[LAK ΔSCF on r²SCAN geometries] amorphous InGaZnO4 of low density (5.24 g/cm³), Ga atom (with a share of the trapped electrons; neighbours O at 1.86, 1.87 and 1.91 Å; nearest metal In at 2.64 Å; 2.85 Å from the defect) at interstitial H (charge -1; as a hydroxyl; nearest metals Zn at 2.7 Å, In at 2.8 Å, Ga at 2.8 Å, In at 3.0 Å and Zn at 3.1 Å) (remark: not checked against measurements; a learned potential made the glass; metals trap two of the electrons, and in HSE06 such forms are almost never as stable as charge +1; includes a lasting rearrangement of the glass; without the cell's charged background, about 0.2 eV higher per unit of positive charge): core-electron binding energy shift ΔCEBE of Ga 2p from the Ga mean in the defect-free film = -0.61 eV